Ti₅CrRu₄ [#123] by r2SCAN → average interband ε₂ between 800 and 2500 nm 22
BaLaIn [#129] by r2SCAN → average interband ε₂ between 800 and 2500 nm 25